First-principles data

Formula & Theory & r$_{max}$(Mo–N), adsorbate-internal bonds [Å] & r$_{max}$(C–N), adsorbate-internal bonds [Å] \\
\hline
Mo(CH3C(CH2)(CH3)N)((CH3)3CN)(N(CH3)2)2 adsorbed on Si-terminated Mo3Si(110) & rev-vdW-DF2 & 2.50 & 1.51 \\